First-principles data

TiRu2 (space group I41/amd), (001) surface, 11.7 Å film | GGA-PBEsol | average nearest-neighbour interatomic distance 2.618 angstrom | separation of the film's two opposite outermost atomic planes 9.737 angstrom | minimum nearest-neighbour distance 2.573 angstrom
Cu₃Mn₂ (space group C2/m, monoclinic) | GGA-PBE | average DOS within approximately ±0.2 eV of the Fermi level 0.681 states/eV per atom | spin polarization near the Fermi level -36.05 % | largest local magnetic moment (spin contribution) 3.245 μ_B
Hf₂SeS₃ (space group Cm, monoclinic) | DFT-LDA | hole conductivity effective mass (directional harmonic mean) 0.366 m0
TaK₂SbO₆ (space group P4/mmm, tetragonal), N substitutional on O (next to 2 Ta), doped with 16.7% nitrogen | GGA-PBEsol | total spin magnetic moment of the cell 1 μ_B | largest local magnetic moment (spin contribution) 0.598 μ_B